First-principles data

Q: What does DFT (r2SCAN) give for FeNi2 [P4/mmm]?
A: The theoretical band gap is 0.00 eV.

Task: estimate the DFT (r2SCAN) result for Hf3Ti [P-6m2].
Answer: root-mean-square Fermi velocity 4.24 10⁵ m/s, plasma frequency along a 4.04 eV, plasma frequency along b 4.04 eV and plasma frequency along c 3.38 eV

Q: What does r²SCAN+rVV10 give for NaYCd2Te2Se2 [P-3m1]?
A: The density is 5.15 g/cm³, the energy above competing phases is 78 meV/atom and the cohesive energy is 3.50 eV/atom.

When GaSe (phase not stated) is measured, the size of the birefringence is 0.35 (at 1000 nm, approximate value) and the refractive index is 2.75 (single crystal, at 1547 nm).
Task: estimate the an independent-particle absorption spectrum (r²SCAN, shifted to HSE06's gap) result for beta-gallium selenide.
Answer: theoretical height of the onset of absorption above the band gap 0.37 eV, birefringence at 589 nm 0.046 and refractive index at 589 nm 2.95